{"compound": "Al2In2SbTe3", "space_group": "#44", "method": "DFT-r2SCAN", "mean distance from Al to its 6 nearest neighbours [Å]": 2.960}
{"compound": "W4Cr5(100) surface", "space_group": "#139", "system": "d_slab = 8.9 Å", "method": "DFT-PBEsol", "surface energy [J/m2]": 3.76}
{"compound": "Ca2NbPt3Ge4", "space_group": "#21", "method": "DFT-HSE06", "density of states within about 0.4 eV of the Fermi level [states/eV per atom]": 0.329}
{"compound": "Mo3Pt2Cu3", "space_group": "#115", "system": "neutral vacant Cu site (Va_Cu) (next to 4 Cu, 4 Mo and 4 Pt), 32-atom supercell, referenced to the pure elements", "method": "r2SCAN-L", "remark": "doubtful: it includes the strain energy of another functional's geometry", "formation energy [eV]": 1.07}
{"compound": "FePd3Cu(100) surface", "space_group": "#63", "system": "d_slab = 3.9 Å", "method": "DFT-HSE06", "remark": "doubtful: the cells may be in different spin or electronic states, so their differences needn't come from the stated change", "density of states within about 0.2 eV of the Fermi level [states/eV per atom]": 0.292, "spin polarisation near the Fermi level [%]": -1.14, "largest spin moment on one atom [μB]": 3.764}
{"compound": "Hf3Zr2S6Se4", "space_group": "#156", "system": "neutral vacant Zr site (Va_Zr) (next to 6 S), calculated in a cell of 45 atoms", "method": "DD-PBE0", "calculated widest gap near the Fermi level [eV]": 0.803, "calculated gap between filled and empty levels [eV]": 0.803}
{"compound": "HfZrW2C4", "space_group": "#12", "system": "neutral Zr on the W site (Zr_W), 32-atom supercell, referenced to the pure elements", "method": "MS-PBEl", "remark": "doubtful: it includes the strain energy of another functional's geometry", "formation energy [eV]": -1.92}
{"compound": "Ba2Ag6As5(101) surface", "space_group": "#139", "system": "d_slab = 4.5 Å", "method": "DFT-PBEsol", "work function [eV]": 2.91}
{"compound": "InAlTe3(010) surface", "space_group": "#9", "system": "d_slab = 19.3 Å", "method": "DFT-PBEsol", "surface energy [J/m2]": 0.36}
{"compound": "Ca2IrRh3", "space_group": "R-3m", "system": "neutral Ir vacancy, 24-atom cell", "method": "optB88-vdW", "remark": "doubtful: the average over energy may be far from the value at the Fermi level itself, and can even change the other way", "density of states within about 0.4 eV of the Fermi level [states/eV per atom]": 1.006}
{"compound": "Ti2W", "space_group": "#164", "method": "DFT-r2SCAN", "density of states within about 0.4 eV of the Fermi level [states/eV per atom]": 1.312}
{"compound": "Hf5BN4", "space_group": "#87", "system": "C dopant on a N site (C_N), 1 out of 12", "method": "DFT-r2SCAN", "density of states within about 0.4 eV of the Fermi level [states/eV per atom]": 0.221}
{"compound": "L12 TiIr3", "system": "Mn dopant on a Ti site (Mn_Ti), 1 out of 8", "method": "HSEsol", "density of states within about 0.4 eV of the Fermi level [states/eV per atom]": 0.566, "spin polarisation near the Fermi level [%]": 12.18, "net spin moment of the cell [μB]": 2.707, "largest spin moment on one atom [μB]": 3.985}
{"compound": "SnS2", "space_group": "I41/amd", "system": "Fe substituting for Sn, 1 in 8", "method": "DFT-HSE06", "remark": "doubtful: it includes the strain energy of another functional's geometry", "substitution energy [eV]": 1.08}
{"compound": "WC-type NbN", "space_group": "P-6m2", "system": "Y substituting for Nb, 1 in 18", "method": "DFT-HSE06", "remark": "doubtful: it includes the strain energy of another functional's geometry", "substitution energy [eV]": 2.00}
{"compound": "Sc2RuCo", "space_group": "#123", "system": "Mn dopant on a Co site (Mn_Co), 1 out of 8", "method": "DFT-r2SCAN", "substitution energy [eV]": -0.72}